Formula  Space group  System  Theory  Remark  Result
wurtzite ZnO  No. 186  C at an interstitial site, q = +1, 1 unpaired spin, defect density 1e20 cm⁻³, without phonon-carrier scattering  r2SCAN + T-matrix and Boltzmann transport  this method missed its lab check on dopants that give free carriers; the defect's scattering is probably a little low; leaves out scattering by the defect's spin or reorientation; the longest shear waves are probably too slow; rough, as an atom is too loosely held to be harmonic  mean phonon-defect scattering rate from the force-constant change alone (0.5 THz) 0.083 ns⁻¹; mean phonon-defect scattering rate from the force-constant change alone (1 THz) 0.94 ns⁻¹
ZnTe  F-43m  F on Te's site, charge +1, F relaxed off the site, no free-carrier scattering, 1e20 defects/cm³  r2SCAN + T-matrix and Boltzmann transport  this method missed its lab check on dopants that give free carriers; the defect's scattering is probably a little low  mean phonon-defect scattering rate from the force-constant change alone (0.5 THz) 0.96 ns⁻¹; mean phonon-defect scattering rate from the force-constant change alone (1 THz) 80 ns⁻¹; mean phonon-defect scattering rate from the force-constant change alone (1.5 THz) 70 ns⁻¹; mean phonon-defect scattering rate from the force-constant change alone (2 THz) 71 ns⁻¹
zinc-blende GaP  F-43m  Cl on P's site, neutral, Cl relaxed off the site, 1e20 defects/cm³  r2SCAN + T-matrix and Boltzmann transport  this method missed its lab check; rough, as an atom is too loosely held to be harmonic  mean phonon-defect scattering rate from the force-constant change alone (0.5 THz) 0.18 ns⁻¹; mean phonon-defect scattering rate from the force-constant change alone (1 THz) 4.8 ns⁻¹; mean phonon-defect scattering rate from the force-constant change alone (1.5 THz) 120 ns⁻¹; mean phonon-defect scattering rate from the force-constant change alone (2 THz) 140 ns⁻¹; mean phonon-defect scattering rate from the force-constant change alone (3 THz) 77 ns⁻¹
ZnInGaO₄  No. 160  Se dopant on an O site, 1×10^20 uncharged defects per cm³ at oxygen positions with 1 Ga and 3 Zn in the first shell, ordered lattice  PBEsol (partly with r2SCAN force constants) + T-matrix and Boltzmann transport  the same calculation in r2SCAN missed its lab check; the real, disordered material conducts heat much less well  mean phonon-defect scattering rate from the force-constant change alone (0.5 THz) 0.0082 ns⁻¹; mean phonon-defect scattering rate from the force-constant change alone (1.5 THz) 1.8 ns⁻¹
β-Ga₂O₃  -  Bi dopant on a Ga site, oct. Ga site, uncharged, defect conc. 1E20/cm³  r2SCAN + T-matrix and Boltzmann transport  this method missed its lab check; the longest shear waves are probably too slow  mean phonon-defect scattering rate from the force-constant change alone (1 THz) 0.79 ns⁻¹
4H-SiC  P63mc  Gd on C's site, 4H polytype, quasi-cubic (k) C site, charge +2, 1 unpaired electron, Gd relaxed off the site, no free-carrier scattering, 1e20 defects/cm³  r2SCAN + T-matrix and Boltzmann transport  this method missed its lab check on dopants that give free carriers; the defect's scattering is probably a little low; leaves out scattering by the defect's spin or reorientation  mean phonon-defect scattering rate from the force-constant change alone (2 THz) 1.1 ns⁻¹; mean phonon-defect scattering rate from the force-constant change alone (3 THz) 18 ns⁻¹; mean phonon-defect scattering rate from the force-constant change alone (4 THz) 210 ns⁻¹; mean phonon-defect scattering rate from the force-constant change alone (6 THz) 120 ns⁻¹; mean phonon-defect scattering rate from the force-constant change alone (8 THz) 210 ns⁻¹; mean phonon-defect scattering rate from the force-constant change alone (12 THz) 240 ns⁻¹
diamond-cubic Ge  -  substitutional Ni impurity, charge q = 0, n_def = 1×10²⁰ cm⁻³  r2SCAN + T-matrix and Boltzmann transport  this method missed its lab check; rough, as its electronic state depends on the k-points  mean phonon-defect scattering rate from the force-constant change alone (0.5 THz) 3.7 ns⁻¹; mean phonon-defect scattering rate from the force-constant change alone (1 THz) 520 ns⁻¹; mean phonon-defect scattering rate from the force-constant change alone (1.5 THz) 44 ns⁻¹; mean phonon-defect scattering rate from the force-constant change alone (2 THz) 51 ns⁻¹; mean phonon-defect scattering rate from the force-constant change alone (3 THz) 85 ns⁻¹; mean phonon-defect scattering rate from the force-constant change alone (4 THz) 17 ns⁻¹